Simulation summary

[r2SCAN meta-GGA] defect of charge −1 in silicon comprising 1 added C, 1 added N, 2 added H and 1 missing Si (geometry 698363): energy change from the start = -1.68 eV
[r2SCAN meta-GGA] monoclinic HfO2 supercell containing 1 extra F and 2 extra H with a net charge of +1 (model 424458): energy change from the start = -0.89 eV
[r2SCAN meta-GGA] Ru: the Ru(0001) surface with 3 N and 2 H added, structure 706f58: energy change from the start = -1.45 eV
[PBEsol] GaN: GaN with 4 H added, structure 7e2d38: energy change from the start = -4.31 eV